{"formula": "gas-phase reaction BH2 → BH + H", "xc": "a collision-limit estimate on ωB97M-V//PBE0-D3(BJ)", "remark": "not checked against measurements", "log10 of an upper bound on the high-pressure rate constant in s⁻¹ (200 °C)": -22.1, "log10 of an upper bound on the high-pressure rate constant in s⁻¹ (300 °C)": -15.6, "log10 of an upper bound on the high-pressure rate constant in s⁻¹ (400 °C)": -10.9}
{"formula": "gaseous Ru(O)H", "case": "name: hydridooxoruthenium", "xc": "PBE0-D3(BJ)//ωB97X-D3(BJ)", "remark": "not checked against measurements", "vertical ionization energy [eV]": 9.20, "vertical electron affinity [eV]": 1.22}
{"formula": "amorphous 2:1:3 indium-gallium-zinc oxide", "case": "O atom (bonded to 1 In and 2 Zn; 3.74 Å from the defect) at an O vacancy holding one H (charge -1; as H on metal; the missing O was bonded to 1 In, 2 Ga and 1 Zn; nearest metals Ga at 1.3 Å, In at 1.7 Å, Zn at 2.7 Å, Ga at 3.1 Å and Zn at 3.3 Å)", "xc": "DFT (r2SCAN)", "remark": "such values missed their lab check; a learned potential made the glass; metals trap two of the electrons, and in HSE06 such forms are almost never as stable as charge +1", "quadrupole coupling C_Q of ¹⁷O [MHz]": 4.67, "field-gradient asymmetry η": 0.21}
{"formula": "amorphous Si3N4 with 4.3 NH2 and 4.3 NH per nm²", "case": "reaction [C5H7O2]* + RuCp2 → C5H5* + [C5H7O2]Ru(C5H5) (RuCp2 = bis(cyclopentadienyl)ruthenium) at a full inhibitor layer of acetylacetone (enol) (bound by Hacac + NH2* → C5H7O2* + NH3; 3.4 per nm²), 1.16 nm² cell", "xc": "optB88-vdW//r2SCAN+rVV10", "remark": "not checked against measurements; from a constrained structure, not a true saddle; its edge-sharing tetrahedra may be unusually reactive; one patch of a glass that a learned potential made; the slab has a lower form", "transition-state energy (relative to the separated reactants) [eV]": 6.09, "activation barrier (from the adsorbed state) [eV]": 6.87}
{"formula": "Mo(NMe2)4 adsorbed on amorphous SiO2 with 4.1 F per nm²", "case": "coverage 0.69 per nm², reacted: 1 of its N on 1 Si, its Mo on 2 O, inserted into a surface bond, and in the surface 1 Si-O bond opened", "xc": "r2SCAN+rVV10", "remark": "not checked against measurements; one small patch, and a learned potential made the glass; the surface is metastable, as it has a lower form; other products may be lower", "reactive adsorption energy from the gas (negative if exothermic) [eV]": -0.91}
{"formula": "monoclinic HfO2", "case": "Li replacing Hf, M_tot = 1 μ_B at q = -2, M_tot = 0 μ_B at q = -3", "xc": "HISS + one-dimensional multiphonon theory with HSE06 coupling", "remark": "one charge is never the lowest (negative U); the host also self-traps holes; from an extrapolated curve; near or past the s-wave limit, so it only shows fast capture; such values missed their lab check badly, and real capture can be far faster", "direct multiphonon capture cross-section at 300 K (hole capture at charge -3) [cm²]": 1.2e-12}
{"formula": "LuNiAl4", "sg": "Cmcm", "case": "r2SCAN structure, axes a < c < b", "xc": "HSE06 + Boltzmann transport with a constant mean free path", "remark": "the same calculation in r2SCAN missed its lab check; so anisotropic that a polycrystal's value can lie far from the mean", "ordinary weak-field Hall coefficient at 295 K (negative if electron-like) (field along a) [×10⁻¹⁰ m³/C]": 2.33, "ordinary weak-field Hall coefficient at 295 K (negative if electron-like) (field along b) [×10⁻¹⁰ m³/C]": 1.73, "ordinary weak-field Hall coefficient at 295 K (negative if electron-like) (field along c) [×10⁻¹⁰ m³/C]": 1.82, "ordinary weak-field Hall coefficient at 295 K (negative if electron-like) (averaged over directions) [×10⁻¹⁰ m³/C]": 1.96}
{"formula": "aqueous oxidation of the Si-Si bond of Si(SiH3)(PH2)(OH)-SiH3 (a cluster model of silicon with phosphorus) by peracetic acid", "case": "microsolvated by 3 additional H2O, c(etchant) = 1 mol/L, oxidation in multiple steps", "xc": "PBE0-D3(BJ)/SMD//B3LYP-D4", "remark": "this method missed its lab check; the change with temperature is unreliable", "log10 of the Eyring rate per bond in s⁻¹ (80 °C, 1 mol/L of etchant)": -0.4}
{"formula": "β-phase Ga2O3(-201) with an amorphous Al2O3 overlayer", "case": "O atom (bonded to 3 Al at 1.76 to 2.08 Å; 4.8 Å from the defect's centre; 3.5 Å into the amorphous Al2O3 from the interface) at an O vacancy (charge 0; 5.4 Å into the amorphous Al2O3 from the interface) in a stack", "xc": "r2SCAN ΔSCF on HSE06 geometries", "remark": "atoms' shifts narrowly missed their lab check; one small model of the interface; the glass has partly ordered; includes this model's interface dipole", "core-level O 1s binding-energy shift (relative to the mean line inside the β-Ga2O3 without the defect) [eV]": -0.15}
{"formula": "amorphous InGaZnO4 cooled from the melt at 3 K/ps", "case": "Zn atom (neighbours O at 1.91, 1.95 and 1.98 Å; nearest metal In at 2.95 Å; 2.08 Å from the defect) at an O vacancy (charge +1; the missing O was bonded to 1 Ga and 3 Zn; nearest metals Ga at 1.8 Å, Zn at 2.1 Å, Zn at 2.9 Å, Zn at 3.1 Å and Ga at 3.3 Å)", "xc": "HSE06 on r2SCAN geometries", "remark": "a learned potential made the glass; it may ionize in a larger cell; this form is never the stable one in HSE06", "net s spin on the atom (in its PAW sphere) [electrons]": 0.010, "net p spin on the atom (in its PAW sphere) [electrons]": 0.011, "net d spin on the atom (in its PAW sphere) [electrons]": 0.007}
{"formula": "the reaction Cu(CF3C(O)CC(CF3)O)(hfac)* → Cu(hfac)* + CF3C(O)CC(CF3)O* on Al-terminated θ-CuAl2(001)", "case": "hfac: hexafluoroacetylacetonate", "xc": "harmonic transition-state theory on RPBE//rev-vdW-DF2", "remark": "the saddle has no imaginary mode on a rigid slab; the surface itself rearranges; further bonds break past the saddle", "log10 of the forward rate constant in s⁻¹ (200 °C)": 9.5, "log10 of the forward rate constant in s⁻¹ (300 °C)": 10.2, "log10 of the forward rate constant in s⁻¹ (400 °C)": 10.6, "log10 of the backward rate constant in s⁻¹ (300 °C, per site at unit coverages)": 0.0}
{"formula": "splitting of CHCCCCH* into co-products CHCCC* and CH* on the (110) face of molybdenum", "xc": "RPBE//rev-vdW-DF2", "activation barrier from the adsorbed reactant [eV]": 0.52}
{"formula": "α-Al2O3", "sg": "R-3c", "case": "C on O's site next to interstitial H, charge 0, C1 symmetry, atom: the defect's C, with 1 H and 4 Al as neighbours", "xc": "DFT (r2SCAN)", "single-atom (Einstein) wavenumber (stiffest axis, with all other atoms held) [cm-1]": 1010, "single-atom (Einstein) wavenumber (middle axis, with all other atoms held) [cm-1]": 791, "single-atom (Einstein) wavenumber (softest axis, with all other atoms held) [cm-1]": 559}
{"formula": "Ru(Me-amd)2(CO)2 adsorbed on Ru(0001) precovered with 5.0 H per nm²", "case": "1.59 nm² cell, Me-amd: N,N'-dimethylacetamidinate", "xc": "RPBE//rev-vdW-DF2", "remark": "the same calculation in rev-vdW-DF2 missed its lab check on clean surfaces; the search may have missed a lower arrangement of the layer", "adsorption energy (negative if bound) [eV]": -0.09, "change in adsorption energy from the clean surface (positive if weaker) [eV]": 0.08}
{"formula": "gaseous InCl(OH2)⁻", "case": "doublet, in loosely held pieces, anion of: aquachloroindium", "xc": "ωB97X-D3(BJ)", "In-Cl distance [Å]": 2.579, "In-O distance [Å]": 3.764}
{"formula": "the gas-phase reaction Si(CH3)3(NHSi(CH3)3) + Si(OH)2(OSiH3)2 → Si(CH3)3(OSi(OH)(OSiH3)2) + Si(CH3)3(NH2)", "case": "second reactant: a molecular model of a geminal silanol; surface modeled: silica", "xc": "ωB97M-V//ωB97X-D3(BJ)", "Eckart tunneling factor at the highest transition state (100 °C)": 1, "Eckart tunneling factor at the highest transition state (200 °C)": 1, "Eckart tunneling factor at the highest transition state (300 °C)": 1, "Eckart tunneling factor at the highest transition state (400 °C)": 1}
{"formula": "single Ni atom adsorbed on monolayer 1T-SnS2", "case": "surface reaction allowed", "xc": "rev-vdW-DF2", "remark": "the same calculation in r2SCAN+rVV10 missed its lab check; it reacts with the surface, and a lower structure may well be missing; the program warned about an electronic state", "binding energy against the free atom (positive if bound) [eV]": 4.65}
{"formula": "Mo3Al", "sg": "Pm-3n, #223", "case": "(211) surface plane, outer planes as cut: Al2Mo2/Mo2/Mo2/Al2Mo2 at depths of 0.0/0.5/1.5/2.0 Å", "xc": "optB88-vdW//rev-vdW-DF2", "remark": "not checked against measurements", "surface energy (at mid-range chemical potentials) [J/m2]": 3.04}
{"formula": "monoclinic ZrO2", "sg": "P21/c", "case": "N on O's site next to Si on Zr's site, charge -1, on the O site with 4 Zr at 2.15 to 2.27 Å", "xc": "DFT (r2SCAN)", "Bader charge of Zr (one atom 2.9 Å from the defect's centre) [e]": 2.64, "Bader charge of O (one atom 3.1 Å from the defect's centre) [e]": -1.36, "Bader charge of O (one atom 3.2 Å from the defect's centre) [e]": -1.29, "Bader charge of O (one atom 3.4 Å from the defect's centre) [e]": -1.36, "Bader charge of Zr (one atom 3.5 Å from the defect's centre) [e]": 2.63, "Bader charge of O (one atom 3.6 Å from the defect's centre) [e]": -1.29}
{"formula": "Si", "case": "defect pair of F in an interstitial position and C in an interstitial position, charge 0, spin 1/2, about Cs symmetry, nucleus: Si with 1 C at 1.87 Å and 3 Si at 2.32 to 2.47 Å, 1.87 Å from the atom with the most spin", "xc": "PBEsol on HSE06 geometries", "remark": "sensitive to the k-mesh; the isotropic part lacks core polarization", "isotropic ²⁹Si hyperfine coupling a [MHz]": 12.7, "axial ²⁹Si hyperfine coupling b (A∥ = a + 2b) [MHz]": 0.83}
{"formula": "porous OSG (SiCOH) with CH3/Si = 2/3 (Si27C18O45H54 cell)", "case": "one CO2 molecule, deepest energy well in a single cell, centered 2.71 Å from the closest atom of the undisturbed matrix, with a closest contact of 2.76 Å between O and H", "xc": "r2SCAN on r2SCAN+rVV10 geometries", "remark": "not checked against measurements; the glass is a bond-switching model", "solution energy (from the free gas, negative if bound) [eV]": -0.23}
{"formula": "gaseous IrF2", "case": "name: iridium difluoride", "xc": "CCSD(T)//ωB97X-D3(BJ)", "remark": "not checked against measurements; includes a large, rough spin-orbit shift", "vertical electron affinity [eV]": 2.71, "anion vertical detachment energy [eV]": 2.85}
{"formula": "single Zr atom on freestanding 1H-TaS2 monolayer with one S vacancy in the top S layer", "case": "saddle-point geometry for through-sheet diffusion", "xc": "rev-vdW-DF2", "deformation energy of the sheet [eV]": 4.19}
{"formula": "RuSi", "sg": "Pm-3m, #221", "case": "antisite Ru on the Si sublattice", "xc": "r2SCAN + defect scattering theory", "remark": "not checked against measurements", "residual resistivity in the dilute limit [μΩ cm per at.%]": 26.0}